interstitial H near the Al2O3/In-terminated InAs(001) interface, 7.1 Å into the InAs from interface 1, the upper cation-terminated (001) face of InAs against Al2O3, bonded to 1 As at charge +1, bonded to 1 In at charge -1 by HISS (remark: one site in one model; shallow levels aren't counted) → thermodynamically stable charge state for all Fermi levels in the InAs gap 1 e